Simulation summary

titanium diboride (TiB₂) [P6/mmm], point defect Nᵢ, alternative low-energy site, N coordinated by 2 B, 1.10 Å from the nearest ideal B position | r²SCAN | shortest N-B distance 1.42 Å